{"compound": "addition reaction MoOF4 + NH3 → Mo(NH2)(OH)F4 in the gas phase", "method": "PBE0-D3(BJ)//ωB97X-D3(BJ) (ωB97X-V for some structures)", "remark": "not checked against measurements", "298 K activation enthalpy for the singlet channel measured from the separated-reactant asymptote [kJ mol⁻¹]": 134.0}
{"compound": "elementary step AlH(CH3)2F* + TiF3* → Ti(CH3)F3* + AlH(CH3)F* on the Al-terminated (110) surface of γ-TiAl", "method": "rev-vdW-DF2", "remark": "this method missed its lab check; the barrier may be too low, as DFT didn't follow the whole path", "activation barrier with respect to the separately adsorbed reactants [eV]": 0.36}
{"compound": "Si0.5Ge0.5(100)-(2×1), with one H on each dimer atom", "system": "C atom (in C5H3F6O2; bonded to H and 2 C) of reacted hexafluoroacetylacetone (enol) (turned into C5H3F6O2 (with H from the slab, on Si)), coverage 0.82 per nm²", "method": "PBEsol ΔSCF on r²SCAN+rVV10 geometries", "remark": "not checked against measurements; one random arrangement of the alloy; other products may be lower", "C 1s binding energy shift vs. C bound to H and 2 C in gaseous hexafluoroacetylacetone [eV]": -2.32}
{"compound": "low-density a-InGaZnO4 model with ρ = 4.75 g·cm⁻³", "system": "O atom (bonded to 2 In, 1 Ga and 1 Zn; 2.93 Å from the defect) at an O vacancy holding one H (charge -1; as H on metal; the missing O was bonded to 2 In and 1 Zn; nearest metals In at 1.4 Å, In at 2.4 Å, Zn at 2.6 Å, Ga at 3.1 Å and In at 3.7 Å)", "method": "r²SCAN", "remark": "not checked against measurements; a learned potential made the glass; metals trap two of the electrons, and in HSE06 such forms are almost never as stable as charge +1; without the cell's charged background, about 0.2 eV higher per unit of positive charge; with the core hole its sign may differ", "ΔEB(O 1s, initial state) with respect to the pristine-film O average [eV]": -0.18, "initial-state ΔBE(O 1s) vs. the same atom without the defect [eV]": -0.21}
{"compound": "an O vacancy near the interface of amorphous Al2O3 on amorphous In3GaZn2O8", "system": "3.9 Å into the amorphous In3GaZn2O8 from interface 1, at a site bonded to 1 Ga + 2 In + 1 Zn, Fermi level at the VBM of amorphous In3GaZn2O8, against O2 molecules", "method": "HSE06", "remark": "one site in one model; not converged with the cell's size; not checked against measurements", "formation energy of the 0 charge state [eV]": 3.16}
{"compound": "a free-standing (110) film of 6 cation layers cut from tetragonal (P42/nmc) ZrO2", "system": "indexed on a 3.6 × 3.6 × 5.2 Å cell, at +1.5% biaxial strain, bare, held to its symmetry", "method": "one-shot HSE06 on r²SCAN+rVV10 orbitals and geometries", "remark": "this method missed its lab check; keeps its phase only while its symmetry is held; the k-mesh can miss a band edge", "ionization energy (IE) from the bulk VBM to the mean vacuum level of the two faces [eV]": 8.68}
{"compound": "the gas-phase dissociation AsO(OH)2⁻ → As(OH)2 + O⁻", "method": "ωB97M-V//ωB97X-D3(BJ)", "remark": "not checked against measurements", "energy change on dissociation at 0 K [eV]": 5.41}
{"compound": "clean Ru(0001) surface", "system": "MoO2Cl2 adsorbed on a full inhibitor layer of trimethoxy(propyl)silane (bound by Si(nPr)(OMe)3 → SiC6H15O3* + ½ H2; 1.9 per nm²), cell footprint 1.57 nm²", "method": "transition-state theory on r²SCAN+rVV10", "remark": "not checked against measurements; it binds more strongly between the inhibitors; the adsorbed precursor is ionized, so this holds only at about one per cell; with estimated vibrations", "Arrhenius E_des for intact molecular desorption at 400 °C [eV]": 0.86, "log₁₀ of the Arrhenius prefactor for desorption of the intact molecule, in s⁻¹, at 400 °C": 16.4, "log10 of the rate coefficient for molecular desorption in s⁻¹ at 250 °C": 8.1, "log10 of the rate coefficient for molecular desorption in s⁻¹ at 400 °C": 10.0, "log10 of the rate coefficient for molecular desorption in s⁻¹ at 550 °C": 11.1}
{"compound": "bare (-111) surface of monoclinic HfO2", "system": "surface O atom (bonded to 3 Hf, and to Hf of the adsorbate; 0.4 Å below the adsorbate-free surface's top heavy atom; one of 2 alike) beside the adsorbed product of the step HfCp(NMe2)3 → Hf(C5H5)(NMe2)2* + NMe2*, coverage 0.76 × 10¹⁴ cm⁻²", "method": "PBEsol ΔSCF on r²SCAN+rVV10 geometries", "remark": "its lab check passed, but had no case like this; the product may have lower forms", "EB(O 1s) (adsorbate-free surface E_vac = 0, calibrated to one experimental line) [eV]": 535.65, "O 1s core-level shift with respect to the substrate line [eV]": 0.00}
{"compound": "Ge dangling bond bonded to two Si atoms and one Ge atom near the interface between SiO2 and fully relaxed Si0.25Ge0.75(001)", "system": "0.9 Å into the Si0.25Ge0.75 from interface 1, total charge 0, reaction: Ge-H → bare Ge + H in a nearby bond", "method": "r²SCAN + transition-state theory with a kT/h prefactor", "remark": "one path at one site in one model; the same calculation in HSE06 missed its lab check", "log₁₀ of the forward reaction rate (s⁻¹) including zero-point energy at 125 °C": -13.5, "log₁₀ of the forward reaction rate (s⁻¹) including zero-point energy at 400 °C": -2.5}
{"compound": "the aqueous cleavage of the Si-N bond of Si(OH)3-NH2 (a cluster model of silicon nitride) by OH⁻ with N(CH3)4⁺", "system": "3 further explicit waters, etchant at 1 mol/L, its parts already together, associative path", "method": "ωB97M-V/SMD//B3LYP-D4", "remark": "this method missed its lab check; the change with temperature is unreliable; ωB97M-V's Si-N barriers are far below those from measured etch rates", "Gibbs free energy barrier at 80 °C (largest rise from the reactants or any preceding minimum) [kJ mol⁻¹]": 49.8, "log10 of the reaction rate per bond in 1/s from the Eyring equation at 80 °C with the preassociated etchant complex at 1 M": 5.5}
{"compound": "rutile TiO2 with 4 La for Ti and 2 O vacancies in 8 formula units", "system": "lowest arrangement found, stress-free, space group Cc, the ideal rutile cell's axes a ≤ b, single domain at 0 K and fixed strain", "method": "r²SCAN+rVV10 with PBEsol's Born charges and ε∞", "remark": "this method missed its lab check; the rutile cell is probably only metastable; the rutile cell is partly reconstructed; undoped rutile TiO2 comes out much too soft", "average static dielectric constant": 23.3, "static dielectric constant along a": 22.2, "εb(0)": 22.2, "static εr along c": 25.4}
{"compound": "trifluoroacetylacetone (enol) adsorbed on bare cubic TaN(100), distorted", "system": "coverage 0.65 per nm², intact", "method": "rev-vdW-DF2", "remark": "the thin slab distorts; the surface is metastable, as it has a lower form", "shortest O(adsorbate)-Ta(surface) bond length [Å]": 2.11}
{"compound": "amorphous 1:1:2 indium-gallium-zinc oxide", "system": "O atom (of a hydroxyl; neighbours Ga at 1.97 Å (which has 5 O), Zn at 2.10 Å (4 O), Zn at 2.21 Å (4 O); H at 0.971 Å; 0.97 Å from the defect) at interstitial H (charge +1; as a hydroxyl; nearest metals Ga at 2.3 Å, Zn at 2.4 Å, Zn at 2.5 Å, Zn at 2.6 Å and In at 3.1 Å)", "method": "LAK on r²SCAN geometries", "remark": "such values missed their lab check; a learned potential made the glass", "C_Q(¹⁷O) [MHz]": -5.91, "EFG asymmetry parameter η": 0.38}
{"compound": "gaseous SiHMeCl", "system": "name: chlorohydrido(methyl)silicon", "method": "binary-encounter-Bethe (BEB) theory on Hartree-Fock orbitals with an ωB97M-V threshold", "remark": "not checked against measurements", "Maxwellian electron-impact ionization rate coefficient at Te = 2 eV [m³/s]": 3.6e-16, "Maxwellian electron-impact ionization rate coefficient at Te = 3 eV [m³/s]": 2.4e-15, "Maxwellian electron-impact ionization rate coefficient at Te = 5 eV [m³/s]": 1.4e-14, "Maxwellian electron-impact ionization rate coefficient at Te = 10 eV [m³/s]": 7.2e-14}
{"compound": "clean Mo(110) surface", "system": "S atom (bonded to 4 Mo of the surface) of reacted COS (split into CO (on Mo) and S (on Mo)), coverage 0.89 × 10¹⁴ cm⁻²", "method": "PBEsol ΔSCF on r²SCAN+rVV10 geometries", "remark": "its lab check passed, but had no case like this; other products may be lower", "Fermi-referenced S 2p3/2 XPS binding energy calibrated to a single measured peak [eV]": 161.80}